rVV10 run on C6H11NSe5 (space group P1), external pressure of 8 GPa finished: hole mass (harmonic mean over directions) = 1.137 m_e
r2SCAN meta-GGA run on indium selenide (In2Se5) (space group Cc) finished: hole mass (harmonic mean over directions) = 1.428 m_e
DFT (PBEsol) run on ordered Hf0.75Zr0.25O2 (space group I-42m), (001) in-plane biaxial strain of -1% (remark: doubtful) finished: hole mass (harmonic mean over directions) = 1.248 m_e
DFT (PBEsol) run on SrPbHf2O6 (space group Pmma), Pmma order with 67% unlike pairs finished: hole mass (harmonic mean over directions) = 0.725 m_e, median energy of the optical transitions = 6.877 eV, energy relative to the Imm2 order = 0.674 meV/atom
DFT (PBEsol) run on red lead (Pb3O4), -3.6% uniaxial deformation along [110] finished: hole mass (harmonic mean over directions) = 0.977 m_e, energy relative to the unstrained cell = 5.337 meV/atom, uniaxial stress, positive in tension = -2.385 GPa
rVV10 run on C9H9ClO3 (space group P2_1), external pressure of 1 GPa finished: hole mass (harmonic mean over directions) = 2.215 m_e
r2SCAN meta-GGA run on cesium potassium silver antimonide (Cs3K2AgSb2) (space group R-3m) (remark: doubtful) finished: hole mass (harmonic mean over directions) = 1.218 m_e
rev-vdW-DF2 run on WSSe (space group P-6m2), (0001) in-plane biaxial strain of +1% finished: hole mass (harmonic mean over directions) = 0.725 m_e, energy relative to the unstrained cell = 2.917 meV/atom, mean in-plane stress, positive in tension = 2.493 GPa